[DFT (PBEsol)] ThOsSi3 (100) surface in I4mm, no. 107, 6.3 Å thick film: work function φ = 4.17 eV
[r2SCAN+rVV10] Sc3ZnAl2 (110) surface in P4/mmm, no. 123, 4.6 Å thick film (remark: doubtful: the cells may differ in a second way, such as a distortion that only some of them made, so their differences needn't come from the stated change): work function φ = 3.44 eV
[HSE06 hybrid DFT] Y3Pt2Si3 (010) surface in Cmcm, no. 63, 10.3 Å thick film: work function φ = 3.25 eV
[BEEF-vdW] AuAg2SiSe4 (100) surface in I-42m, no. 121, 8.7 Å thick film: work function φ = 6.01 eV
[r2SCAN meta-GGA] Al5Se8, (001)-oriented film, approx. thickness 10 Å, S instead of the outermost Se: work function φ = 5.74 eV
[HISS] Sc2PtPdGa4, (010)-oriented film, ~8 Å thick, indexed on the ordered crystal's axes, outermost Ga replaced by Al: work function φ = 4.47 eV
[HSE06 hybrid DFT] Ta8Zn (110) surface in I4/mmm, no. 139, 13.6 Å thick film: work function φ = 5.05 eV
[BLYP] Ni2AuZn (100) surface in I-4m2, no. 119, 3.7 Å thick film: work function φ = 4.16 eV